First-principles data

Substitutional Mn on the In sublattice at an anti-phase boundary on (110) in InP [F$\bar{4}$3m] (after sliding sideways from the ideal structure, charge -1) was studied in r2SCAN meta-GGA (remark: not checked against measurements), where its ΔE$_{seg}$ (site adjacent to the fault plane, nearest position, negative = segregation favored) equals 0.361 eV and its E$_{seg}$ at the most stable site near the fault, negative for binding equals -0.052 eV.

Within r2SCAN+rVV10//rev-vdW-DF2, NH* + O* → OH* + N* on an Al/Co-terminated CoAl(110) slab (remark: not checked against measurements; the slab's lower magnetic state isn't used) is found to have a Δ$_{r}$E for separately adsorbed species of 0.30 eV.

Within r2SCAN+rVV10, the band of the antisymmetric Si-N stretch of NH bonded to two Si (one mode per cell) at the reacting site before the step N-H* + Hf(NMe2)4 → N-Hf(NMe2)3* + HNMe2 on β-Si3N4(0001) with 6.0 NH2 and 6.0 NH per nm² (1.5 nm² cell) (remark: such values missed their lab check in r2SCAN+rVV10; less sure, as it couples to atoms that were held) is found to have a band position (harmonic approximation) of 949 cm^-1.

Within r2SCAN+rVV10, an inhibitor layer of thiophene (bound by thiophene → C4H3S* + ½ H2) on bare Cu(111) (1.48 nm² cell) (remark: this method missed its lab check on layers' densities and losses) is found to have a coverage-dependent reaction energy per added molecule (0 to 0.7 molecules per nm²) of -0.26 eV, a coverage-dependent reaction energy per added molecule (0.7 to 1.3 molecules per nm²) of -0.24 eV, a coverage-dependent reaction energy per added molecule (1.3 to 2 molecules per nm²) of -0.33 eV, a coverage-dependent reaction energy per added molecule (2 to 2.7 molecules per nm²) of -0.27 eV, a coverage-dependent reaction energy per added molecule (2.7 to 3.4 molecules per nm²) of -0.28 eV and a coverage-dependent reaction energy per added molecule (3.4 to 4 molecules per nm²) of -0.16 eV.

Within PBEsol (partly with r2SCAN force constants) + T-matrix and Boltzmann transport, the F$_{\mathrm{C}}$ defect in cubic diamond (C) (charge +2, 1 unpaired electron, no free-carrier scattering, 1e20 defects/cm³) (remark: the same calculation in r2SCAN missed its lab check on dopants that give free carriers; leaves out scattering by the defect's spin or reorientation; from a small supercell, whose images affect the defect strongly; rough, as a distortion around the defect is nearly unstable; rough, as it relaxed to another structure than r2SCAN's; that move may be an artifact of one k-point) is found to have a LTC at 300 K with the defect modelled solely by its mass difference ΔM of 1630 W/m·K and a κ$_{lat}$ at 300 K with the defect modeled as a pure force-constant perturbation of 668 W/m·K.

the acid–base equilibrium [Pd(H$_{2}$O)$_{4}$]²⁺ ⇌ H⁺ + [Pd(OH)(H$_{2}$O)$_{3}$]⁺ in aqueous medium was studied in r2SCAN-D4/SMD//B3LYP-D4 with no outer waters and a literature proton hydration energy (remark: the same calculation in ωB97M-V/SMD missed its lab check; the method's mean absolute error on like measurements is 4.0 log units), where its pKa value at 25 °C equals -2.5.

Within r2SCAN meta-GGA, zinc blende ZnO (stress-free) (remark: the same calculation in HSE06 missed its lab check) is found to have a theoretical E$_{gap}$ of 1.15 eV.

Within ωB97M-V/SMD//B3LYP-D4, the fourth transition state in the aqueous cleavage of the Si-O bond of SiF3-OSi(OH)3 (a cluster model of SiO2) by HF with H3O⁺ (3 further explicit waters, etchant at 1 mol/L, its parts already together, associative path; at this point: Si-O breaks) is found to have a Si–O(leaving group) Wiberg bond index of 0.03, an intrinsic atomic orbital partial charge on the central silicon atom of 2.08 e and an IAO partial charge of the leaving oxygen atom of -0.90 e.